DFT results

Crystal; Functional; Remark; Electron barrier [eV]; Hole barrier [eV]
NiSi2(110) on an In4Sn3O12(100) substrate; r²SCAN+rVV10 with HSE06 band edges; this method failed a lab check: a barrier's change between two metals on one substrate; -0.56; 3.34